Computed values

| Compound | Symmetry | System | Functional | Remark | Result |
|---|---|---|---|---|---|
| MgBe2S3 | Cc | - | HSE06 hybrid DFT | - | computed electronic band gap 4.13 eV |
| TaZrCGe | P-6m2 | - | TM | - | density of electronic states g(E) within roughly 0.2 eV on either side of the Fermi level 0.525 states/eV per atom |
| In<sub>2</sub>Al<sub>5</sub>Sb<sub>7</sub> | R3m | - | r2SCAN meta-GGA | doubtful | electron band mass 0.18 m_0 |
| ScAu<sub>2</sub>Ga | Fm-3m | - | DFT (PBEsol) | - | ΔH<sub>f</sub> -0.65 eV per atom |
| ZrTeHI | R3m | - | RPA@r2SCAN | - | ΔH<sub>f</sub> -0.98 eV per atom |
| Al<sub>3</sub>NPAs | Imm2 | - | DFT (PBEsol) | - | G<sub>H</sub> 50.31 GPa; polycrystalline Young's modulus (Hill) 129.6 GPa; Poisson's ratio from the Hill-averaged bulk and shear moduli 0.288; H<sub>V</sub> (empirical estimate) 7.596 GPa; longitudinal sound velocity v<sub>l</sub> (polycrystalline) 7.197 km/s |
| SnO2 | Pnma | on the lattice of PbO2 | HSE06 hybrid DFT | - | lowest zone-centre optic mode frequency (negative when imaginary) -69.06 1/cm |
| Nb<sub>6</sub>C<sub>2</sub>ON<sub>3</sub> | Cm | under biaxial strain of +2.4% in the (001) plane | r2SCAN+SOC | - | V/N 12.1 A^3/atom |